Calculated properties

According to transition-state theory on RPBE with r²SCAN+rVV10's prefactor, a single Ru adatom on Cu(100) with Mg in a quarter of its top layer (remark: not checked against measurements; the adatom is metastable, as it's lower once it enters or rearranges the surface; the added element's arrangement is assumed; the prefactor is assumed, and may be tenfold off; only a scale, as the barrier is under 3 kT) has an adatom-surface atom exchange rate per path at 25 °C of 1e+12 s⁻¹, an adatom-surface atom exchange rate per path at 100 °C of 1.4e+12 s⁻¹, an adatom-surface atom exchange rate per path at 250 °C of 2e+12 s⁻¹ and an adatom-surface atom exchange rate per path at 400 °C of 2.4e+12 s⁻¹.